DFT results

orthorhombic Mg2GaSbN4 [#31], Hg_Ga, substitution level 1/4 by r2SCAN meta-GGA → a 6.668 angstrom, b 5.914 angstrom, c-axis lattice parameter 5.361 angstrom, avg. dopant–NN distance (4 neighbors) 2.266 angstrom, atomic volume change ΔΩ/Ω_0 2.948 %
cubic Nb6AlSn [#200] by LAK → E_form -0.22 eV atom⁻¹
tetragonal SrGa6 [#123] by DFT (PBEsol) → E_form -0.27 eV atom⁻¹
Zn2NI [Pnma] by DFT-LDA → calculated direct gap E_g,dir 1.702 eV
tetragonal TaW6 [#139] by r2SCAN meta-GGA → N(E) within ~0.4 eV of E_F 0.357 states/eV per atom
monoclinic Hg2MgCd5Te8 [#6] by HSE06 hybrid DFT → conduction-band effective mass 0.08 m0
monoclinic SnO2 [#12] by GAM → E_form -1.48 eV atom⁻¹ [measured: SnO2 (tetragonal, P42/mnm): formation enthalpy = -580.7 kJ/mol (298 K)]
delafossite LaCuO2, vanadium-for-Cu substitution, substitution level 1/8 by PBEsol0 (remark: doubtful: differences from other cells or methods may come from unequal k-meshes, smearings or other settings) → maximum local spin moment 1.499 μ_B
monoclinic V5S8 [#12], P_V (site 1 of 3), 5% P doping by HSE12s → total spin moment per cell 34 μ_B, maximum local spin moment 1.943 μ_B
monoclinic TaWS3Se [#6], H_i^0, vs. pure elements, 24 atoms/cell by optB88-vdW (remark: doubtful: it includes the strain energy of another functional's geometry) → formation enthalpy -0.18 eV
Mn2CoO6 [P-31m], sheet, 1 layer by HSE03 → calculated bandgap energy 2.63 eV
CoAg [P-3m1] by DFT (PBEsol) → a 2.678 angstrom, c-axis lattice parameter 26.34 angstrom
rhombohedral Ba3W2O9 [#167], Gd_W, substitution level 1/4 by r2SCAN meta-GGA → total spin moment per cell 4 μ_B, maximum local spin moment 6.823 μ_B
rhombohedral La2CuAl6Si4 (10-11) [#166], thickness t = 7.2 Å by HSEsol → calculated bandgap energy 0.00 eV
orthorhombic AgMnSnSe4 [#74], Sn_i^0, vs. pure elements, 28 atoms/cell by PET-OMat-S (machine-learned potential) → formation enthalpy 0.27 eV
In5Ga3As5Sb3 [Cm], neutral As-on-Ga antisite (site 2 of 3), 48-atom cell, from the pure elements by vdW-DF-cx (remark: doubtful: it includes the strain energy of another functional's geometry) → formation enthalpy 1.56 eV
Sc2NbSi2 [P4/mbm] by HSE06 hybrid DFT → N(E) within ~0.4 eV of E_F 0.559 states/eV per atom
tetragonal Y2Sc4Ge3O2 [#139], v_Ge^0 (8-fold site), vs. pure elements, 33 atoms/cell by DFT-LDA (remark: doubtful: it includes the strain energy of another functional's geometry) → formation enthalpy 3.94 eV
HfSiO4 [I41/amd], W substituting for Si, 1 in 8 by r2SCAN meta-GGA → calculated largest E_g near the Fermi energy 3.207 eV, calculated HOMO-LUMO gap 1.275 eV [measured: undoped HfSiO4 (amorphous): band gap = 6.0 eV]
tetragonal Ti2Pt9Ge [#123], Ni_Pt (site 1 of 4), substitution level 1/18 by r2SCAN meta-GGA → a 3.915 angstrom, c-axis lattice parameter 11.68 angstrom, avg. dopant–NN distance (12 neighbors) 2.752 angstrom, atomic volume change ΔΩ/Ω_0 -1.413 %
monoclinic ZrNbSe2Te2 [#10], Cl_Te, substitution level 1/8 by r2SCAN+D3(BJ) → a 6.397 angstrom, b 3.698 angstrom, c-axis lattice parameter 6.617 angstrom, avg. dopant–NN distance (3 neighbors) 2.691 angstrom, atomic volume change ΔΩ/Ω_0 -0.469 %
tetragonal NaAgIn2Te4 [#82], Cd_Ag, substitution level 1/4 by HSE06 hybrid DFT (remark: doubtful: it includes the strain energy of another functional's geometry) → substitution energy 0.47 eV
trigonal NaLiZnTe2 (11-20) [#156], thickness t = 8.8 Å by r2SCAN+SOC (remark: doubtful: it includes the strain energy of another functional's geometry) → surface energy per unit area 0.29 J/m^2
SnGe10Si [Cm] by optB86b-vdW → calculated HOMO-LUMO gap 0.000 eV
epsilon-Co3N by HSE06 hybrid DFT (remark: doubtful: the cell isn't fully relaxed) → N(E) within ~0.4 eV of E_F 0.204 states/eV per atom, spin polarization near the Fermi level -69.04 %, maximum local spin moment 2.110 μ_B
trigonal MgRh2ZnGa2 [#164], v_Mg^0, simulation box of 36 atoms by r2SCAN meta-GGA → average outward displacement of the defect's nearest neighbors -0.088 angstrom, maximum atomic displacement in the host lattice 0.290 angstrom
orthorhombic IrNi6Cu [#69] by r2SCAN meta-GGA → N(E) within ~0.4 eV of E_F 1.087 states/eV per atom, spin polarization near the Fermi level -58.72 %, maximum local spin moment 0.763 μ_B
orthorhombic MgPdAu6 [#69] by r2SCAN meta-GGA → atomic volume 17.1 Å³/atom
MgBeSn2As4 [I-4] by PBE0 → atomic volume 24.6 Å³/atom
tetragonal BaCa3Ag4Se2Te2F4 [#107] by HSE06 hybrid DFT → mass density 5.847 g/cc, average distance from each atom to its closest neighbor 2.608 angstrom, a 5.937 angstrom, c-axis lattice parameter 18.99 angstrom, average distance between Ba and its 4 nearest neighbours 2.694 angstrom, average distance between Ca and its 4 nearest neighbours 2.389 angstrom
orthorhombic BaGa2Ge2 (110) [#63], thickness t = 12.2 Å by optB88-vdW → N(E) within ~0.2 eV of E_F 0.259 states/eV per atom
hexagonal Y6MoSb2 (10-10) [#189], thickness t = 7.0 Å by PBEsol+DMFT → largest screened d-shell local moment in the paramagnetic phase 0.099 μ_B, max. instantaneous d moment 1.819 μ_B, mass enhancement m*/m 1.024